Computed values

Formula & Symmetry & Functional & Result \\
\hline
BaAg(CO3)2 & C2/c & DFT (r2SCAN) & m*_DOS (electrons) 4.9 m_0; NC (300 K) 2.7e+20 per cm³; energy offset of the next same-spin conduction band 0.00 eV; mh* 4.3 m_0; density-of-states mass md* for holes 6.1 m_0; NV (300 K) 3.8e+20 per cm³ \\
Ag3PdF7 (silver palladium fluoride) & Cm, #8 & DFT (r2SCAN) & m*_DOS (electrons) 4.8 m_0; NC (300 K) 2.7e+20 per cm³; splitting between the lowest and second-lowest conduction bands 0.17 eV; mh* 5.2 m_0; density-of-states mass md* for holes 9.5 m_0; NV (300 K) 7.3e+20 per cm³ \\
Zn(BH4)2 & I4122, #98 & DFT (r2SCAN) & m*_DOS (electrons) 0.72 m_0; NC (300 K) 1.5e+19 per cm³; splitting between the lowest and second-lowest conduction bands 1.22 eV; mh* 1.5 m_0; density-of-states mass md* for holes 1.4 m_0; NV (300 K) 4.3e+19 per cm³ \\
RbPuS4 (rubidium plutonium sulfide) & P4/nbm, #125 & DFT (r2SCAN) & m*_DOS (electrons) 4.2 m_0; NC (300 K) 2.1e+20 per cm³; energy offset of the next same-spin conduction band 0.05 eV; energy offset to the CBM of the other spin channel 0.90 eV; mh* 4.8 m_0; density-of-states mass md* for holes 7.6 m_0 \\
Na6P4O10·4H2O & P-1, #2 & DFT (r2SCAN) & m*_DOS (electrons) 8.1 m_0; NC (300 K) 5.8e+20 per cm³; splitting between the lowest and second-lowest conduction bands 0.53 eV; mh* 6.4 m_0; density-of-states mass md* for holes 10 m_0; NV (300 K) 8.1e+20 per cm³ \\
CsZn2HP2O8 & Cmce, #64 & DFT (r2SCAN) & m*_DOS (electrons) 0.52 m_0; NC (300 K) 9.4e+18 per cm³; splitting between the lowest and second-lowest conduction bands 2.07 eV; mh* 7.2 m_0; density-of-states mass md* for holes 6.6 m_0; NV (300 K) 4.3e+20 per cm³ \\
Ca3CrTa3N8 (calcium chromium tantalum nitride) & R-3m, #166 & DFT (r2SCAN) & m*_DOS (electrons) 0.64 m_0; NC (300 K) 1.3e+19 per cm³; energy offset of the next same-spin conduction band 0.02 eV; mh* 1.0 m_0; density-of-states mass md* for holes 1.0 m_0; NV (300 K) 2.6e+19 per cm³ \\
H6TeO6 & P21/c & r²SCAN+rVV10 & m*_DOS (electrons) 0.60 m_0; NC (300 K) 1.2e+19 per cm³; splitting between the lowest and second-lowest conduction bands 0.82 eV; mh* 15 m_0; density-of-states mass md* for holes 17 m_0; NV (300 K) 1.8e+21 per cm³ \\